{"formula": "Zn₃AgRh₂", "sg": "P4/mmm", "xc": "GGA-PBEsol", "calculated E_g [eV]": 0.00}
{"formula": "BiScS₃", "sg": "P2₁/m", "xc": "GGA-PBEsol", "compression modulus [GPa]": 35}
{"formula": "copper aluminum disulfide (CuAlS₂)", "sg": "P4₂/m", "xc": "HSE06+BSE", "electron–hole binding energy of the lowest direct excitonic state [eV]": 0.638, "energy of the lowest optically active exciton [eV]": 3.825, "refractive index n at 589 nm with electron-hole interaction": 2.261, "expt.": "CuAlS2 (I-42d): exciton binding energy 70 meV, or 0.07 eV; CuAlS2 (chalcopyrite, I-42d): refractive index 2.4"}
{"formula": "AuK₅P₂", "sg": "R3̄m", "xc": "r²SCAN", "lowest optical-branch frequency at the BZ center (negative for an imaginary mode) [1/cm]": 51.63}
{"formula": "MgSc2Hf", "sg": "Cmmm", "xc": "r2SCAN+D3(BJ)", "near-Fermi-level density of states (DOS, window half-width ≈ 0.4 eV) [states/eV per atom]": 0.958}
{"formula": "Sn₅Si₂C", "sg": "P3m1", "case": "at 8 GPa", "xc": "TM", "atomic volume [Å3/atom]": 22.9}
{"formula": "W₅Sc", "sg": "Cmmm", "xc": "HSE06", "remark": "doubtful: it includes the strain energy of another functional's geometry", "ΔE_f [eV/atom]": 0.15}
{"formula": "CoBa₃N₂O", "sg": "P4/mmm", "xc": "HLE17", "near-Fermi-level density of states (DOS, window half-width ≈ 0.2 eV) [states/eV per atom]": 0.046, "near-E_F spin polarization [%]": -88.79, "maximum site-projected spin moment [μ_B]": 2.120}
{"formula": "MoNb₄Ta", "sg": "Cmmm", "xc": "PET-OMAD-S (machine-learned potential)", "lowest optical-branch frequency at the BZ center (negative for an imaginary mode) [1/cm]": 108.0}
{"formula": "Al₃PdCa₂", "sg": "R3̄m", "xc": "MACE-MPA-0 (machine-learned potential)", "lowest optical-branch frequency at the BZ center (negative for an imaginary mode) [1/cm]": 101.1}
{"formula": "Cr3Si-type RhNb₃", "case": "+0.75% biaxial strain in the (001) plane", "xc": "AM05", "near-Fermi-level density of states (DOS, window half-width ≈ 0.2 eV) [states/eV per atom]": 0.771, "strain-induced change in total energy [meV per atom]": 2.584, "average in-plane stress (tensile positive) [GPa]": 3.362}
{"formula": "Zn₂CdSSe₂", "sg": "Cm", "xc": "GGA-PBEsol", "directionally averaged hole effective mass (harmonic mean) [m_0]": 0.243, "isotropic shear modulus μ (Hill approximation) [GPa]": 24.65, "VRH Young's modulus [GPa]": 65.52, "ν_VRH": 0.329, "isotropic aggregate V_P [km s⁻¹]": 4.302}
{"formula": "IrCrTa₂", "sg": "P4/mmm", "xc": "r²SCAN", "remark": "without LO-TO splitting", "highest Γ-point phonon frequency [1/cm]": 283}
{"formula": "BaNbP2O8", "sg": "C2/m", "xc": "SevenNet-0 (machine-learned potential)", "lowest optical-branch frequency at the BZ center (negative for an imaginary mode) [1/cm]": 34.20}
{"formula": "Zn4SnSSe4", "sg": "R3m", "xc": "GGA-PBEsol", "remark": "without LO-TO splitting", "highest Γ-point phonon frequency [1/cm]": 226}
{"formula": "Zn₂LaMg₂", "sg": "I4/mmm", "xc": "r2SCAN+SOC", "near-Fermi-level density of states (DOS, window half-width ≈ 0.2 eV) [states/eV per atom]": 0.778}
{"formula": "CaLuPO", "sg": "R3̄m", "xc": "r²SCAN", "lowest optical-branch frequency at the BZ center (negative for an imaginary mode) [1/cm]": 63.61, "average high-frequency dielectric constant": 6.160, "isotropically averaged refractive index n(λ → ∞)": 2.482, "birefringence (n_e − n_o)": 0.029}
{"formula": "GaCu₇", "sg": "Fm3̄m", "xc": "GGA-PBEsol", "intrinsic resistivity at 300 K [uOhm cm]": 3.6}
{"formula": "GaAl2N2P", "sg": "P3m1", "case": "-1.5% uniaxial strain along [11-20]", "xc": "SCAN", "calculated E_g [eV]": 0.00}
{"formula": "HgAl2Se2", "sg": "R-3m", "xc": "r²SCAN", "ΔE_f [eV/atom]": -0.64}
{"formula": "Al₂YSc₂N₅", "sg": "R3m", "case": "+3% biaxial strain in the (0001) plane, other dimensions held", "xc": "HISS", "calculated minimum direct band gap [eV]": 3.025, "strain-induced change in total energy [meV per atom]": 32.87, "average in-plane stress (tensile positive) [GPa]": 15.58}
{"formula": "AlZnMgCa", "sg": "F4̄3m", "xc": "r²SCAN", "near-Fermi-level density of states (DOS, window half-width ≈ 0.2 eV) [states/eV per atom]": 0.279, "mean magnitude of the group velocity on the Fermi surface [10⁵ m/s]": 10.01}
{"formula": "AgSbSn₂", "sg": "P4/mmm", "xc": "GGA-PBEsol", "compression modulus [GPa]": 66}
{"formula": "In₃B₃AlAs₇", "sg": "R3m", "xc": "GGA-PBEsol", "atomic volume [Å3/atom]": 20.8}
{"formula": "Hg₂SeTe", "sg": "R3m", "xc": "HSE06", "atomic volume [Å3/atom]": 32.4}
{"formula": "Si7C", "sg": "Amm2", "xc": "r²SCAN", "atomic volume [Å3/atom]": 17.5}
{"formula": "YBa₃", "sg": "P6̄m2", "xc": "LDA", "ΔE_f [eV/atom]": 0.14}
{"formula": "TiLuSbO₆", "sg": "P312", "xc": "vdW-DF2", "lowest optical-branch frequency at the BZ center (negative for an imaginary mode) [1/cm]": 90.76}
{"formula": "Zn₂Cd₄Se₂TeS₃", "sg": "P1", "xc": "GGA-PBEsol", "directionally averaged hole effective mass (harmonic mean) [m_0]": 0.253, "isotropic shear modulus μ (Hill approximation) [GPa]": 19.44, "VRH Young's modulus [GPa]": 52.47, "highest Γ-point phonon frequency of the simulation cell [1/cm]": 307.4, "alloy formation enthalpy from the Cmc21 parent compounds Cd₂ZnSeTe₂ and Cd₂ZnSeS₂ [meV per atom]": 10.41, "ν_VRH": 0.349}
{"formula": "Au₃NiMg₂", "sg": "R3̄m", "xc": "PET-OMat-S (machine-learned potential)", "remark": "without LO-TO splitting", "highest Γ-point phonon frequency [1/cm]": 272}
{"formula": "VNbO₅", "sg": "Pmn2₁", "xc": "r2SCAN+D3(BJ)", "average nearest-neighbor distance around Nb (CN = 5) [angstrom]": 1.952}
{"formula": "barium triselenide (BaSe₃)", "sg": "P4̄2₁m", "xc": "r²SCAN", "ΔE_f [eV/atom]": -1.24}